DFT-HSE06 predicts that Si_C near the interface of SiO2 on polar 4H-SiC faces, structure model 3 (C-terminated (000-1) 4H-SiC/SiO2 interface 2, site 5.8 Å from it on the 4H-SiC side, bonded to 4 Si) (remark: one site in one model; this method missed its lab check) has an isotropic 29Si hyperfine parameter at the most spin-polarized atom in charge state +1 of -2.9 MHz.